{"formula": "SiC", "sg": "#186", "case": "S_Si at a single Shockley stacking fault (1SSF) of type (3,1) on (0001), 4H polytype, Zhdanov notation read towards the Si face, charge state 0", "xc": "r2SCAN (VASP)", "remark": "not checked against measurements; a lower structure may be missing", "segregation energy at the site closest to the fault plane (relative to the bulk cubic site, negative if bound) [eV]": -0.087}
{"formula": "SrRuO₃/t-PbTiO₃ (P4mm)/SrRuO₃ (001) junction with SrO-terminated electrodes at zero bias (short circuit)", "case": "17 cation planes thick, ending in TiO2, cubic perovskite SrRuO3 strained to fit the film, abrupt single-domain model, with Al in place of all the outermost cations at its top interface, polarized toward the top interface, planes counted from the interface that the polarization points away from", "xc": "r2SCAN+rVV10", "remark": "not checked against measurements", "cation–anion polar displacement along the film normal in cation plane 7 [Å]": 0.29, "cation–anion polar displacement along the film normal in cation plane 8 [Å]": 0.37, "cation–anion polar displacement along the film normal in cation plane 9 [Å]": 0.29, "cation–anion polar displacement along the film normal in cation plane 10 [Å]": 0.37, "cation–anion polar displacement along the film normal in cation plane 11 [Å]": 0.29, "cation–anion polar displacement along the film normal in cation plane 12 [Å]": 0.37}
{"formula": "Ag", "sg": "#225", "case": "freestanding 1.23-nm-thick (100)-oriented thin film, 6-layer slab", "xc": "PBEsol on rescaled r2SCAN geometries", "remark": "this method missed its lab check on elements' work functions", "Φ [eV]": 4.38}
{"formula": "CuAu-I ordered InGaAs2", "sg": "P-4m2", "case": "Nb on Ga's site, net spin 1 μB at charge +1 and 2 μB at charge 0", "xc": "DD-r2SCAN + one-dimensional multiphonon theory with HSE06 coupling", "remark": "other routes probably dominate; depends on where the coupling is taken; such values missed their lab check badly, and real capture can be far faster", "direct non-radiative multiphonon capture cross-section for holes at 300 K, defect initially in charge state 0 [cm²]": 3.4e-20}